First-principles data

PdPtS4Cl4 (space group P-1) by HISS (remark: doubtful: it includes the strain energy of another functional's geometry) → mixing enthalpy with respect to C2/m PtS2Cl2 and C2/m PdS2Cl2 0.544 meV/atom
Sb5AlN3P3 (space group P3m1) by DFT (PBEsol) (remark: doubtful: it relaxed to a cell whose proportions differ from the given one's by over 8%) → volume per atom 22.8 Å³/atom